At the r2SCAN+rVV10 level, the band of the rock of CH3 bonded to C (mixed with the C-C stretch of CH3 bonded to C; the 4th highest in wavenumber of 5 such; 2 modes per cell) at the reacting site after the step O-HfCl3* + tBuOH → O-HfCl2(OtBu)* + HCl (earlier: HfCl4 binds at O-H and loses Cl as HCl) on α-cristobalite SiO$_2$(101) slab bearing 4.9 single silanols (≡Si-OH) per square nanometer of surface (cell area 1.6 nm²) (remark: the product may have lower forms) shows a weight of the assigned motion in the band of 51 %. At the r2SCAN+rVV10 level, the band of the wag of CH2 bonded to C and N (mixed with the umbrella of CH3 bonded to C; 2 modes per cell) at the reacting site before the step O-SiH2(NEt2)* + H2O → O-SiH2(OH)* + HNEt2 (earlier: SiH2(NEt2)2 binds at O-H and loses NEt2 as HNEt2) on amorphous InGaZnO$_4$ slab bearing 6.9 OH per square nanometer of surface (cell area 1.2 nm²) (remark: one small patch, and a learned potential made the glass) shows a weight of the assigned motion in the band of 63 %.